| Formula | Symmetry | Functional | Bulk modulus [GPa] |
|---|---|---|---|
| Br1 H1 Se1 Ti1 | R3m, rhombohedral | rev-vdW-DF2 | 43 |